Q: What does LDA give for the ZrSSe/SnS₂ heterobilayer (ZrSSe on top, ordered S-Zr-Se from the bottom) under interlayer sliding from AbC AcB to AbC BaC stacking (stacking order: bottom → top, anions: uppercase, in-plane lattices: strained to match) (remark: not checked against measurements)?
A: The in-plane lattice constant is 3.638 angstrom, the change in electrostatic potential difference across the slab (vacuum above minus vacuum below) is -77.3 mV, the switchable P_2D (half the absolute change in vertical dipole per area) is 0.342 pC/m, the interlayer sliding barrier, starting from the AbC BaC stacking is 29.40 meV per unit cell, the areal energy barrier to sliding, leaving the AbC BaC stacking configuration is 2.566 meV Å⁻² and the interlayer sliding barrier, starting from the AbC AcB stacking is 4.71 meV per unit cell.